Task: estimate the transition-state theory on HSE06-D3(BJ)//r²SCAN+rVV10 result for the reaction [C4H10O2Si]H* + HfCl4 → [C4H10O2Si]HfCl3* + HCl at a full inhibitor layer of butyltrihydroxysilane (bound by Si(nBu)(OH)3 + H* → SiC4H11O2* + H2O; 2.8 per nm²), less one molecule per cell, on amorphous SiO2 with 4.1 OH per nm² (1.45 nm² cell, gas at 10 Pa) (remark: not checked against measurements; one patch of a glass that a learned potential made; the slab has a lower form; with estimated vibrations).
Answer: lg(k/s⁻¹) for the reaction starting from the adsorbed state, 250 °C 5.4